Simulation summary

## ordered Ge0.75Si0.25 [Pmm2], (010) facet, 13.0 Å layer with hydrogen surface passivation
r2SCAN+D3(BJ) results
ionization potential: 4.35 eV

## TaSSe [R3m], nanosheet, 4-layer
rev-vdW-DF2 results
density of states within about 0.2 eV of the Fermi level: 0.794 states/eV per atom

## SrCa2Te3 [P-3m1]
rev-vdW-DF2 results
calculated widest gap near the Fermi level: 1.623 eV
calculated gap between filled and empty levels: 1.623 eV

## Li2SrAsH [Cmcm]
DFT (r2SCAN) results
volume: 17.3 Å³ per atom